First-principles data

| crystal | case | method | result |
|---|---|---|---|
| gaseous TaEtCl4 | name: tetrachloro(ethyl)tantalum | ωB97X-D3(BJ) | Ta–C interatomic distance (central atom to ligand) 2.136 Å; length of the shortest bond between central Ta and ligand Cl 2.270 Å; longest Ta–Cl distance from the central atom to a ligand 2.316 Å; smallest C–Ta–Cl bond angle 86 °; largest carbon–tantalum–chlorine bond angle 119 °; smallest ∠(Cl–Ta–Cl) 91 ° |
| gaseous Ta(vinyl)F4 | - | PBE0-D3(BJ) | Ta-C bond distance, center to ligand 2.114 Å; shortest centre–ligand Ta–F bond length 1.850 Å; longest Ta–F distance from central atom to ligand 1.877 Å; IAO atomic charge at the Ta centre 2.08 e; QTAIM charge on the central Ta 3.03 e |